Compound	Space group	Method	Formation energy from the elements [eV per atom]
Ti2NiAl8	P4/mmm	DFT (PBEsol)	-0.41
orthorhombic barium strontium silver germanide (BaSrAg₂Ge₆)	Amm2	WC	-0.37
V2In	I4/mmm	PET-OMAD-S (machine-learned potential)	0.05
Ca4Cu4SbAs3	I4mm	DFT-LDA	-0.76